[Hartree-Fock] SrMg3Si2 [Pn-3m] (remark: doubtful: it includes the strain energy of another functional's geometry): energy of mixing from Mg2Si and Sr2Si in the Fm-3m structure = 241.5 meV/atom
[hybrid DFT (HSE06)] Fr3CsPt2H4 [Amm2]: lattice constant a = 6.424 Å, lattice constant b = 6.426 Å, lattice constant c = 13.60 Å, density = 7.077 g/cm³, mean distance to the nearest neighbour = 2.287 Å, shortest distance from Fr to its first shell of neighbours = 3.217 Å
[DFT (PBEsol)] WP2 (tungsten diphosphide) [Cmc21], +6.75% shear, axes [010] and [100]: density of states within about 0.2 eV of the Fermi level = 0.179 states/eV per atom, Drude plasma energy (mean over directions) = 2.262 eV, resistivity times mean free path, ρλ (mean over directions) = 41.90 10⁻¹⁶ Ω m², energy relative to the unstrained cell = 27.83 meV/atom, shear stress = 9.077 GPa
[PET-MAD-S 1.6+D3(BJ) (machine-learned potential)] HfZrSnS6 [Cm], (001) biaxial strain, ε∥ = +2%, ε⊥ = 0: lowest optical phonon at the zone centre (negative if imaginary) = 48.81 cm⁻¹